Crystal; Space group; Case; Functional; Remark; Result
monoclinic ZrO2; P21/c; Cl on O's site next to Y on Zr's site, charge -1, spin 1/2, on the O site with 3 Zr at a mean 2.09 Å, about C1 symmetry, nucleus: O with 4 Zr at 2.15 to 2.29 Å, 3.76 Å from the atom with the most spin; PBEsol on HSE06 geometries; -; "isotropic hyperfine parameter a for ¹⁷O 0.03 MHz; anisotropic part b of the ¹⁷O hyperfine interaction (A∥ = a_iso + 2b) -2.52 MHz; ¹⁷O nuclear quadrupole coupling e²Qq/h -0.40 MHz; spin density integrated over the atom's Voronoi cell 0.024 electrons"
sapphire (Al₂O₃); -; complex of a Mg-on-Al substitution and a Mg-on-Al substitution, charge +1, spin 3/2, about C1 symmetry, nucleus: O with 4 Al at 1.87 to 2.04 Å, 2.49 Å from the atom with the most spin; r2SCAN on HSE06 geometries; "the ground state is unsure; in a test radical the isotropic part was over 25% off the all-electron value"; "isotropic hyperfine parameter a for ¹⁷O -8.44 MHz; anisotropic part b of the ¹⁷O hyperfine interaction (A∥ = a_iso + 2b) -9.68 MHz"
β-Ga₂O₃; -; complex of a Ca-on-Ga substitution and a Fe-on-Ga substitution, charge -1, spin 5/2, on the Ga site with 6 O at a mean 2.00 Å and the Ga site with 6 O at a mean 2.00 Å, about C1 symmetry, nucleus: O with 1 Ga at 1.80 Å, 1 Fe at 1.88 Å and 1 Ca at 2.21 Å, 1.88 Å from the atom with the most spin; DD-PBE0 on HSE06 geometries; -; "isotropic hyperfine parameter a for ¹⁷O -15.5 MHz; anisotropic part b of the ¹⁷O hyperfine interaction (A∥ = a_iso + 2b) -1.96 MHz; ¹⁷O nuclear quadrupole coupling e²Qq/h -4.43 MHz; spin density integrated over the atom's Voronoi cell 0.186 electrons"
ferroelectric orthorhombic HfO₂; -; complex of a N-on-O substitution and a Ti-on-Hf substitution, charge 0, spin 1/2, on the O site with 3 Hf at a mean 2.10 Å, about C1 symmetry, nucleus: O with 3 Hf at 2.02 to 2.16 Å, 2.69 Å from the atom with the most spin; r2SCAN on HSE06 geometries; "this charge is never the stable one; the electron may be partly the host's own; in a test radical the isotropic part was over 25% off the all-electron value"; "isotropic hyperfine parameter a for ¹⁷O -14.1 MHz; anisotropic part b of the ¹⁷O hyperfine interaction (A∥ = a_iso + 2b) -6.96 MHz"
HfSiO₄; I4₁/amd, tetragonal; complex of a La-on-Hf substitution and interstitial H, charge -1, spin 1/2, about C1 symmetry, nucleus: O with 1 Si at 1.63 Å, 1 Hf at 2.11 Å and 1 La at 2.50 Å, 1.91 Å from the atom with the most spin; HSE06 hybrid DFT; this charge is never the stable one; "isotropic hyperfine parameter a for ¹⁷O -57.9 MHz; anisotropic part b of the ¹⁷O hyperfine interaction (A∥ = a_iso + 2b) -27.0 MHz; ¹⁷O nuclear quadrupole coupling e²Qq/h -3.55 MHz; electric field gradient asymmetry parameter 0.46; spin density integrated over the atom's Voronoi cell 0.151 electrons; atomic s spin population ρs (PAW sphere) 0.008 electrons"
α-quartz SiO₂; -; complex of a Ge-on-Si substitution and a S-on-O substitution, charge -1, spin 1/2, about C1 symmetry, nucleus: O with 2 Si at 1.60 to 1.62 Å, 4.24 Å from the atom with the most spin; HSE06 hybrid DFT; a lower, rearranged state exists; "isotropic hyperfine parameter a for ¹⁷O -6.66 MHz; anisotropic part b of the ¹⁷O hyperfine interaction (A∥ = a_iso + 2b) -1.11 MHz; ¹⁷O nuclear quadrupole coupling e²Qq/h -5.01 MHz; electric field gradient asymmetry parameter 0.39; spin density integrated over the atom's Voronoi cell 0.007 electrons; atomic s spin population ρs (PAW sphere) 0.001 electrons"
cubic Y₂O₃; Ia3̄, cubic; complex of a N-on-O substitution and a N-on-O substitution, charge -1, spin 1/2, about C2 symmetry, nucleus: O with 4 Y at 2.28 to 2.32 Å, 4.59 Å from the atom with the most spin, mean of 2 alike; DD-PBE0 on HSE06 geometries; this charge is never the stable one; "isotropic hyperfine parameter a for ¹⁷O -3.99 MHz; anisotropic part b of the ¹⁷O hyperfine interaction (A∥ = a_iso + 2b) -1.44 MHz; ¹⁷O nuclear quadrupole coupling e²Qq/h -0.73 MHz; spin density integrated over the atom's Voronoi cell 0.008 electrons"
argutite (GeO₂); -; Y-on-Ge substitution, charge 0, spin 1/2, about Cs symmetry, nucleus: O with 3 Ge at 1.87 to 1.92 Å, 2.52 Å from the atom with the most spin, mean of 2 alike; r2SCAN on HSE06 geometries; in a test radical the isotropic part was over 25% off the all-electron value; "isotropic hyperfine parameter a for ¹⁷O -5.06 MHz; anisotropic part b of the ¹⁷O hyperfine interaction (A∥ = a_iso + 2b) -8.19 MHz"
HfZrO₄; Pc, monoclinic; complex of a N-on-O substitution and an Y-on-Hf substitution, polar orthorhombic phase, Hf and Zr in alternate (001) planes, charge +3, spin 1/2, on the O site with 2 Hf and 1 Zr at a mean 2.11 Å, about C1 symmetry, nucleus: O with 2 Zr at 2.02 to 2.20 Å and 1 Hf at 2.13 Å, 3.25 Å from the atom with the most spin; r2SCAN on HSE06 geometries; in a test radical the isotropic part was over 25% off the all-electron value; "isotropic hyperfine parameter a for ¹⁷O -3.44 MHz; anisotropic part b of the ¹⁷O hyperfine interaction (A∥ = a_iso + 2b) -1.88 MHz"
zinc-blende GaP; F4̄3m, cubic; complex of an O-on-P substitution and a S-on-P substitution, charge +1, spin 1/2, about Cs symmetry, nucleus: O with 3 Ga at 2.00 to 2.01 Å, part of the defect, 2.84 Å from the atom with the most spin; r2SCAN on HSE06 geometries; "this charge is never the stable one; in a test radical the isotropic part was over 25% off the all-electron value"; "isotropic hyperfine parameter a for ¹⁷O -136 MHz; anisotropic part b of the ¹⁷O hyperfine interaction (A∥ = a_iso + 2b) -9.87 MHz"
hexagonal La₂O₃; -; Mn-on-La substitution, charge 0, spin 2, about C1 symmetry, nucleus: O with 1 Mn at 1.93 Å and 4 La at 2.72 to 2.89 Å, 1.93 Å from the atom with the most spin; r2SCAN on HSE06 geometries; in a test radical the isotropic part was over 25% off the all-electron value; "isotropic hyperfine parameter a for ¹⁷O -2.42 MHz; anisotropic part b of the ¹⁷O hyperfine interaction (A∥ = a_iso + 2b) 3.06 MHz"
B4 ZnO; -; complex of a Cu-on-Zn substitution and an In-on-Zn substitution, charge +1, spin 1/2, about C1 symmetry, nucleus: O with 1 Cu at 1.91 Å and 3 Zn at 1.96 to 1.99 Å, 1.91 Å from the atom with the most spin; HSE06 hybrid DFT; -; "isotropic hyperfine parameter a for ¹⁷O -12.1 MHz; anisotropic part b of the ¹⁷O hyperfine interaction (A∥ = a_iso + 2b) -9.37 MHz; ¹⁷O nuclear quadrupole coupling e²Qq/h -0.84 MHz; electric field gradient asymmetry parameter 0.61; spin density integrated over the atom's Voronoi cell 0.049 electrons; atomic s spin population ρs (PAW sphere) 0.002 electrons"